Calculated properties

When an O atom (in C6H15O3Si; bonded to C and Si, and to W of the surface; one of 2 alike) of reacted Si(OEt)4 (split into C6H15O3Si (on W) and C2H5O (on W)) on adsorbate-free W(110) (adsorbate coverage of 0.88 per nm²) is calculated with r²SCAN on r²SCAN+rVV10 geometries (remark: other products may be lower), the ground-state q_Bader(O) is -1.37 e, the Bader charge of O with the core hole (hole charge included) is -0.83 e, the ΔN_Bader of the adsorbate (core-hole state minus ground state, overestimates charge transfer) is 0.58 and the spread of the O 1s initial-state shifts across like atoms (highest minus lowest) is 0.12 eV.
When interstitial Cl in amorphous Ga-Zn-O with an Ga/Zn atomic ratio of 5/1 (where at net charge -1 it sits as a chloride ion forming a 2.30 Å Cl–Ga bond plus 2.33 Å and 2.81 Å Cl–Zn bonds, electron chemical potential at the CBM, referred to (1/2)Cl2) is calculated with HSE06 (relaxed in HSE06) (remark: a learned potential made the glass; not checked against measurements; one site in one model; includes a lasting rearrangement of the glass), the E_form, charge state -1 is -0.86 eV.
When the transition state for diffusion of N into the Si-terminated tetragonal MoSi2(112) surface (the most weakly bound atom of an adsorbed layer of 4.8 N atoms/nm² (4 per cell), with the others left on the surface, between its most stable site up to 2.15 Å deep and that 2.15 to 4.3 Å deep) is calculated with rev-vdW-DF2, the N z-coordinate relative to the top atoms of the clean slab (positive towards vacuum) is -2.89 Å, the distance from the nitrogen atom to its nearest silicon neighbor is 1.80 Å, the distance from the nitrogen atom to its nearest molybdenum neighbor is 2.00 Å, the distance between N and its nearest N neighbour in the adsorbed layer is 4.30 Å and the Bader charge on N is -2.05 e.
When the reaction MoCp(CO)2(NO)* → MoCp(CO)2* + NO* on Mo(110) precovered with 11.4 H per nm² (supercell area of 1.75 nm²) is calculated with harmonic transition-state theory on rev-vdW-DF2 (remark: this method missed its lab check on clean surfaces' barriers; only an estimate, as no saddle converged; may be too fast, as any rise to the separated fragments isn't counted), the common logarithm of the reaction probability per surface collision from the gas phase at 300 °C, layer blocking not included is 0.0.
We ran HSE06 on r²SCAN+rVV10 geometries on a substrate-free HfO2 film 8 cation layers thick, cut parallel to the (001) plane of the monoclinic P21/c crystal (unpassivated) (remark: not checked against measurements; the k-mesh can miss a band edge) and found that its ionisation energy I (mean of top and bottom faces) is 8.09 eV, its χ (mean of both faces) is 2.84 eV and its calculated bandgap (counting any surface states) is 5.25 eV.
When the gas-phase dissociative ionization e⁻ + GaCl3(NMe3) → GaCl3 + NMe3⁺ + 2 e⁻ is calculated with PBE0-D3(BJ)//ωB97X-D3(BJ) (remark: not checked against measurements), the thermochemical onset at 0 K is 9.18 eV.
When Si2Cl6 adsorbed on a full inhibitor layer of (dimethylamino)trimethylsilane (bound by SiMe3(NMe2) + H* → SiC3H9* + C2H7N; 2.8 per nm²) on amorphous SiO2 with 4.1 OH per nm² (1.45 nm² cell) is calculated with r²SCAN+rVV10 (remark: one patch of a glass that a learned potential made; the slab has a lower form), the nearest-neighbor distance from the molecule's Cl to inhibitor H is 2.81 Å, the precursor Si height relative to the top of the undisturbed layer (highest heavy atom) is 1.3 Å and the net charge of the adsorbed molecule by Bader charge analysis is 0.00 e.
We ran CCSD(T)//PBE0-D3(BJ) on the gas-phase reaction Mg(iPrCp)2 → Mg(iPrCp) + iPrCp (remark: not checked against measurements) and found that its bond dissociation enthalpy, ΔH_298 is 340.0 kJ mol⁻¹.
We ran DFT-HSE06 on an N atom (bonded to 2 Si at 1.74 to 1.78 Å and 1 Ga at 1.83 Å; 3.0 Å from the defect's centre; 1.1 Å into the amorphous Si3N4 from the interface at the Ga face (0001) of GaN) at an N vacancy (charge +3; 1.4 Å into the GaN from the interface at the Ga face (0001) of GaN) in a stack of polar-oriented GaN with Si3N4 overlayers (remark: one small model of the interface) and found that its ground-state IAO charge of N is -1.02 e.
When the SO2/anatase TiO2(101) adsorption system with a bare substrate (molecular adsorption, coverage 0.86 nm⁻²) is calculated with ωB97M-V//r²SCAN+rVV10 (remark: not checked against measurements), the adsorption energy (negative if bound) is -0.91 eV.
When Ta(NtBu)(NEt2)3 adsorbed on bare MgO(100) (molecular adsorption, coverage 0.57 nm⁻²) is calculated with r²SCAN+rVV10, the E_def(surface) is 0.01 eV, the adsorbate preparation energy is 0.10 eV, the interaction energy (E_int) of the distorted fragments, adsorbate and surface is -1.23 eV and the nonlocal dispersion component of E_ads is -0.84 eV.
We ran PBE0-D3(BJ)//ωB97X-D3(BJ) on the gas-phase ion-pair formation e⁻ + SiMe(SH) → SiMe⁺ + SH⁻ + e⁻ (remark: not checked against measurements) and found that its thermochemical onset at 0 K is 8.68 eV.
When a Ga atom (bonded to 4 O; 3.30 Å from the defect) at an O vacancy holding one H (charge -1; as H on metal; the missing O was bonded to 1 In, 1 Ga and 2 Zn; nearest metals Zn at 1.6 Å, Zn at 1.9 Å, Ga at 2.2 Å, In at 2.6 Å and Ga at 3.0 Å) in a-InGaZnO4 cooled at a rate of 3 × 10¹² K/s is calculated with LAK on r²SCAN geometries (remark: such values missed their lab check; a learned potential made the glass; metals trap two of the electrons, and in HSE06 such forms are almost never as stable as charge +1), the ⁷¹Ga NMR quadrupolar coupling parameter C_Q is 22.4 MHz.
When the gas-phase reaction AlBr → Al + Br is calculated with r²SCAN-D4//PBE0-D3(BJ) (remark: not checked against measurements), the reaction enthalpy ΔrH at T = 298 K is 435.9 kJ mol⁻¹.
We ran DFT-r2SCAN on substitutional Sb on the As sublattice at an anti-phase boundary on (110) in AlAs [F-43m] (after in-plane rigid-body translation from the ideal configuration, in the 0 charge state) (remark: not checked against measurements; the reference site may not be converged) and found that its ΔE_seg (site adjacent to the fault plane, nearest position, negative = segregation favored) is -0.340 eV.
When a Zn atom (neighbours O at 1.89, 1.90, 1.95 and 1.98 Å; nearest metal Zn at 2.70 Å; 2.35 Å from the defect) at an O vacancy (charge +2; the missing O was bonded to 2 In and 1 Zn; nearest metals In at 2.2 Å, Zn at 2.4 Å, In at 2.4 Å, In at 3.1 Å and Zn at 3.2 Å) in amorphous In-Ga-Zn oxide (In:Ga:Zn = 2:1:1) is calculated with HSE06 ΔSCF on r²SCAN geometries (remark: not checked against measurements; a learned potential made the glass; without the cell's charged background, about 0.2 eV higher per unit of positive charge), the Zn 2p BE shift vs. mean Zn BE of the defect-free film is 0.15 eV.
When gaseous Ta(OEt) (name: ethoxotantalum) is calculated with CCSD(T)//ωB97X-D3(BJ) (remark: not checked against measurements; spin-contaminated), the vertical IE is 6.63 eV, the E(neutral) − E(anion) with both at the neutral equilibrium geometry is 0.26 eV and the EA_ad is 0.32 eV.
We ran DFT-PBEsol on Ge-doped polar orthorhombic Hf0.5Zr0.5O2 (Pca2₁) with Ge on 6.25% of cation sites (biaxially strained (+1%) (111) film, single Hf15Zr15Ge2O64 SQS, coherent polarization reversal, O-crossing path through Pbcm (cation planes traversed)) (remark: the same calculation in r2SCAN+rVV10 missed its lab check; real films switch at far lower fields) and found that its Ec,int from the path's maximum slope, forward direction is 17.3 MV/cm and its intrinsic coercive field for backward switching, from the steepest slope of the energy path is 19.3 MV/cm.
We ran CCSD(T)//ωB97X-D3(BJ) on the gas-phase dissociative electron attachment e⁻ + MeSH → CH3 + SH⁻ (parent molecule: methanethiol) (remark: not checked against measurements) and found that its thermochemical onset at 0 K is 0.85 eV.
We ran DD-PBE0 on HSE06 geometries on nitrogen replacing oxygen in rutile SnO2 (charge +1, spin 1, about Cs symmetry, nucleus: O with 3 Sn at 2.07 to 2.08 Å, 2.73 Å from the atom with the most spin, mean of 2 alike) (remark: this charge is never the stable one) and found that its isotropic hyperfine parameter a for ¹⁷O is -4.85 MHz, its uniaxial hyperfine constant b of the oxygen-17 nucleus (A∥ = a + 2b) is -5.74 MHz, its nuclear quadrupole coupling constant of ¹⁷O is 5.82 MHz and its Voronoi spin population of the atom is 0.060 electrons.
When polar orthorhombic (Pca21) HfO2 with Cd on 6.25% of the cation sites and compensating vacancies on 3.12% of the O sites (fully relaxed at zero stress, one Hf30Cd2O62 special quasirandom structure, uniform switching path that exchanges the polar and spacer layers) is calculated with DFT-PBEsol (remark: the same calculation in r2SCAN+rVV10 missed its lab check; real films switch at far lower fields), the Ec,int from the path's maximum slope, forward direction is 13.5 MV/cm and the intrinsic coercive field for backward switching, from the steepest slope of the energy path is 8.0 MV/cm.
We ran DFT-r2SCAN on Si [Fd-3m] ([111] tensile deformation with full transverse and shear relaxation) and found that its Young's modulus E in the linear elastic regime is 193 GPa.
We ran r²SCAN with semicore states on an O atom (bonded to 4 In at 2.10 to 2.41 Å) in In-Ga-Zn oxide (amorphous, 10:1:1 metal atomic ratio) (quenched sample no. 1, free of defects) (remark: such values missed their lab check; a learned potential made the glass) and found that its C_Q (e²qQ/h) of ¹⁷O is 2.57 MHz.
We ran HSE06 on r²SCAN geometries on an O atom (bonded to 4 In; 3.00 Å from the defect) at an O vacancy holding two H (charge 0; as two H on metals; the missing O was bonded to 2 In and 2 Zn; nearest metals Zn at 1.9 Å, In at 2.2 Å, Zn at 2.5 Å, In at 2.5 Å and Zn at 3.0 Å) in In-Ga-Zn oxide (amorphous, 3:1:1 metal atomic ratio) (remark: such values missed their lab check; a learned potential made the glass) and found that its C_Q (e²qQ/h) of ¹⁷O is 1.64 MHz.